Simulation summary

1. surface reaction cyclo[CH2CH2CH2CH2CH2CH2CHCH](ads) → cyclo[CH2CH2CH2CHCH2CH2CHCH](ads) + H(ads) on Ir(111): harmonic transition-state theory on rev-vdW-DF2 (remark: this method missed its lab check on barriers) lg(k_fwd/s⁻¹) at 200 °C 4.8, lg(k_fwd/s⁻¹) at 300 °C 6.1, lg(k_fwd/s⁻¹) at 400 °C 7.0, log10(k_rev/s⁻¹) at 300 °C, per site at unit coverages 5.0, log10 of the reactive sticking coefficient at 300 °C 0.0